Simulation summary

ScCrO3 in Pnma; r2SCAN+U+rVV10; minimum energy separation to the next conduction band for states near the CBM 0.08 eV; effective electron mass mn* in the direction of lowest mass 1.33 mₑ; effective electron mass mn* in the direction of largest mass 2.29 mₑ; energy separation between the CBM and the opposite-spin conduction band edge 0.00 eV; vertical energy gap from the conduction band edge to the next band up 0.12 eV; minimum energy spacing between the highest and second-highest valence bands near the band edge 0.00 eV